DFT results

formula; symmetry; functional; reflectance (450 nm) [%]; reflectance (550 nm) [%]; reflectance (633 nm) [%]; reflectance (650 nm) [%]
TbOsB₂; #62; r²SCAN; 44; 48; 48; 48
BaSnSb; #129; r2SCAN+rVV10; 30; 33; 41; 43
Cr₃AlB₄; #47; r²SCAN; 44; 50; 50; 50
Y₃Zn₂In₉; #71; r²SCAN; 66; 65; 65; 66